First-principles data

transition-state theory on rev-vdW-DF2//r²SCAN+rVV10 predicts that RuO4 adsorbed on a full inhibitor layer of isopropanol (bound by iPrOH → C3H7O* + ½ H2; 5.0 per nm²) on clean TiN (100) facet (at a gas pressure of 10 Pa, in a 1.78 nm² simulation cell) (remark: not checked against measurements; with estimated vibrations) has a log₁₀ of the equilibrium fractional surface coverage of the undissociated molecule at 250 °C, reactions excluded of 0.0.
transition-state theory on r²SCAN+rVV10 gives bis(ethylcyclopentadienyl)ruthenium adsorbed on a full inhibitor layer of pyridine (bound by pyridine → C5H4N* + ½ H2; 4.6 per nm²) on pristine Mo(110) (at a gas pressure of 10 Pa, in a 1.54 nm² simulation cell) (remark: not checked against measurements; with estimated vibrations) a log₁₀ of the equilibrium fractional surface coverage of the undissociated molecule at 250 °C, reactions excluded of -7.7.
transition-state theory on rev-vdW-DF2//r²SCAN+rVV10 predicts that H2 adsorbed on amorphous Si3N4 with 4.3 NH2 and 4.3 NH per nm², carrying the product of N-H* + Ru(EtCp)2 → N-Ru(EtCp)* + EtCpH (at a gas pressure of 10 Pa, in a 1.16 nm² simulation cell) (remark: not checked against measurements; one patch of a glass that a learned potential made; the precursor's own reaction is doubtful; the slab has a lower form) has a log₁₀ of the equilibrium fractional surface coverage of the undissociated molecule at 250 °C, reactions excluded of -7.7.
transition-state theory on r²SCAN+rVV10 predicts that 1-octanethiol adsorbed on pristine Ru(0001) (at a gas pressure of 10 Pa, in a 1.57 nm² simulation cell) (remark: crowded by its periodic images) has a log₁₀ of the equilibrium fractional surface coverage of the undissociated molecule at 250 °C, reactions excluded of 0.0.
transition-state theory on rev-vdW-DF2//r²SCAN+rVV10 gives 1,2-ethanedithiol adsorbed on methylated amorphous SiO2 (a model of SiOCH), with 2.8 Si-CH3 and 1.4 OH per nm² (1.45 nm² cell, gas at 10 Pa) (remark: not checked against measurements; one patch of a glass that a learned potential made; the slab may have a lower form) a log₁₀ of the equilibrium fractional surface coverage of the undissociated molecule at 250 °C, reactions excluded of -5.6.
transition-state theory on r²SCAN+rVV10 gives tetrakis(dimethylamido)hafnium adsorbed on a full inhibitor layer of (dimethylamino)dimethyl(octyl)silane (bound by SiMe2(nOct)(NMe2) → SiC12H28N* + ½ H2; 1.3 per nm²), less one molecule per cell, on bare Cu(111) (1.48 nm² cell, gas at 10 Pa) (remark: not checked against measurements; with estimated vibrations) a log₁₀ of the equilibrium fractional surface coverage of the undissociated molecule at 250 °C, reactions excluded of -4.0.
transition-state theory on optB88-vdW//r²SCAN+rVV10 gives pentakis(dimethylamido)tantalum adsorbed on a full inhibitor layer of acetic acid (bound by AcOH → C2H3O2* + ½ H2; 7.4 per nm²) on pristine W(110) (at a gas pressure of 10 Pa, in a 1.48 nm² simulation cell) (remark: not checked against measurements; with estimated vibrations) a log₁₀ of the equilibrium fractional surface coverage of the undissociated molecule at 250 °C, reactions excluded of -8.6.
transition-state theory on HSE06-D3(BJ)//r²SCAN+rVV10 predicts that dicarbonyl(methylcyclopentadienyl)(nitrosyl)molybdenum adsorbed on a full inhibitor layer of acetylacetone (enol) (bound by Hacac + OH* → C5H7O2* + H2O; 3.6 per nm²) on a-Al2O3 with a surface OH coverage of 7.2 per nm² (at a gas pressure of 10 Pa, in a 1.11 nm² simulation cell) (remark: not checked against measurements; one patch of a glass that a learned potential made; the slab has a lower form; with estimated vibrations) has a log₁₀ of the equilibrium fractional surface coverage of the undissociated molecule at 250 °C, reactions excluded of -8.5.
transition-state theory on r²SCAN+rVV10 gives (cyclopentadienyl)tris(dimethylamido)hafnium adsorbed on a full inhibitor layer of acetic acid (bound by AcOH + OH* → C2H3O2* + H2O; 6.7 per nm²) on a-HfO2 with a surface OH coverage of 6.7 per nm² (at a gas pressure of 10 Pa, in a 1.19 nm² simulation cell) (remark: not checked against measurements; one patch of a glass that a learned potential made; with estimated vibrations) a log₁₀ of the equilibrium fractional surface coverage of the undissociated molecule at 250 °C, reactions excluded of -6.9.
transition-state theory on ωB97M-V//r²SCAN+rVV10 gives tetrakis(dimethylamido)zirconium adsorbed on a full inhibitor layer of (dimethylamino)trimethylsilane (bound by SiMe3(NMe2) + H* → SiC3H9* + C2H7N; 3.0 per nm²), less one molecule per cell, on hydroxylated monoclinic ZrO2(-111), with 4.5 bridging OH per nm² (1.33 nm² cell, gas at 10 Pa) (remark: not checked against measurements; with estimated vibrations) a log₁₀ of the equilibrium fractional surface coverage of the undissociated molecule at 250 °C, reactions excluded of -5.7.